First-principles data

We ran DFT-PBEsol on V7Cr (space group No. 139) and found that its density of states within about 0.2 eV of the Fermi energy is 1.566 states/eV per atom.

When neutral Cd_i in CdHg2Zn3S6 (space group No. 156) (cell size N_atoms = 48) is calculated with DFT-HSE06, the calculated width of the largest electronic gap close to EF is 0.813 eV and the calculated energy separation between the highest filled and lowest empty states is 0.813 eV.

When neutral Vac_Ca (16-fold site) in Ca3Pt7Al2 (space group No. 12) (cell size N_atoms = 36) is calculated with BLYP (remark: doubtful: a label or description may not fit the structure that was computed), the density of states within about 0.4 eV of the Fermi energy is 0.433 states/eV per atom.

When neutral Vac_W in WPt6Ag (space group No. 123) (cell size N_atoms = 32) is calculated with DFT-HSE06, the density of states within about 0.4 eV of the Fermi energy is 0.644 states/eV per atom.

We ran DFT (LDA) on Pb substituting for In (next to 9 In) in CoIn8 (space group P31m) (1 in 24) and found that its density of states within about 0.4 eV of the Fermi energy is 0.514 states/eV per atom.

When neutral Vac_S (site 1 of 2) in a sheet of Sb2SSeTe (cell size N_atoms = 20) is calculated with DFT-r2SCAN, the electron affinity is 4.28 eV.

We ran BEEF-vdW on Ru_Fe in FeCoPt2 (space group No. 65) (substituted fraction x = 1/8) and found that its density of states within about 0.4 eV of the Fermi energy is 1.009 states/eV per atom, its spin polarisation in the vicinity of the Fermi level is -51.60 %, its net spin magnetisation per cell is 42.7 μ_B and its highest spin magnetic moment among all atomic sites is 3.055 μ_B.

We ran DFT-PBEsol on the (110) surface of Heusler TiCu2Al (6.3-Å-thick slab) and found that its density of states within about 0.2 eV of the Fermi energy is 0.839 states/eV per atom.

We ran BLYP on neutral Vac_La (site 2 of 3) in La4Sb3O4 (space group No. 5) (33-atom cell, μi = μi(pure element)) (remark: doubtful: it includes the strain energy of another functional's geometry) and found that its energy of formation is 5.87 eV.

We ran DFT-HSE06 on AgZnGa (space group No. 156) (remark: doubtful: it includes the strain energy of another functional's geometry) and found that its enthalpy of formation is 0.00 eV atom⁻¹.

When the (100) surface of CaTi2Ga4 (space group I4/mmm) (3.4 Å film) is calculated with DFT-HSE06 (remark: doubtful), the density of states within about 0.2 eV of the Fermi energy is 0.805 states/eV per atom.

When Lu3ScNb4Si4 (space group I4mm) is calculated with PET-MAD-S 1.6 (machine-learned potential), the cell volume per atom is 19.3 Å³/atom.

We ran DFT-r2SCAN on the (100) surface of ScCo2BSi (space group No. 107) (3.6-Å-thick slab) and found that its average distance from each atom to its closest neighbor is 2.106 Å, its z_max − z_min of the slab's atomic positions is 2.542 Å and its smallest interatomic separation is 1.948 Å.

We ran PBEsol+DMFT on HfNb2Ga2 (space group No. 127) and found that its calculated band gap Eg is 0.00 eV.

When Hf substituting for Y in Y2Pt3CuGa4 (space group C222) (1 in 6) is calculated with DFT-PBEsol, the substitutional energy is 1.52 eV.

When Na_Ta in ZnTa2O6 (space group No. 136) (substituted fraction x = 1/8) is calculated with BLYP (remark: doubtful: it includes the strain energy of another functional's geometry), the substitutional energy is 12.02 eV.